Computed values

FE Hf<sub>0.5</sub>Zr<sub>0.5</sub>O<sub>2</sub>(001) (Pca2_1) between Si-terminated CoSi<sub>2</sub>(001) plates with no voltage across them, 8 cation planes thick, ordered alloy, fluorite-type CoSi2 strained to fit the film, abrupt single-domain model, polarization counted from cubic fluorite, with 1/2 O added for each outermost cation at its top interface, polarized away from the top interface, at the interface that the polarization points toward by r2SCAN+rVV10 (remark: not checked against measurements; the electrode is strained by up to 5.1%) → distance from the film's outermost cations to the electrode's first plane 2.34 Å, buckling of the electrode's first plane 0.08 Å, Bader charge of the nearer half of the electrode 1.94 e/nm², mean Bader charge of the film's outermost O -1.49 e, greatest height of the film's O beyond its outermost cations 0.66 Å
shorted metal-ferroelectric-metal structure of Pca2_1 Hf<sub>0.5</sub>Zr<sub>0.5</sub>O<sub>2</sub>(001) with Ti(0001) as top and bottom electrodes, 8 cation planes thick, ordered alloy, hcp Ti strained to fit the film, abrupt single-domain model, polarization counted from cubic fluorite, at the interface that the polarization points toward by r2SCAN+rVV10 (remark: not checked against measurements; the film became distorted at an interface; the film reconstructed here) → distance from the film's outermost cations to the electrode's first plane 2.59 Å, buckling of the electrode's first plane 0.33 Å, Bader charge of the nearer half of the electrode 5.90 e/nm², mean Bader charge of the film's outermost O -1.40 e, greatest height of the film's O beyond its outermost cations 1.56 Å